r2SCAN predicts that the Ca–Si complex (Ca_Ga–Si_Ga) in wurtzite GaN in #186 (charge 0, atom: N with 1 Si at 1.72 Å, 2 Ga at 1.95 to 1.96 Å and 1 Ca at 2.26 Å, 1.7 Å from the defect) has a ground-state Bader charge of N of -1.94 e and a defect-induced change in the Bader charge on nitrogen of -0.33 e.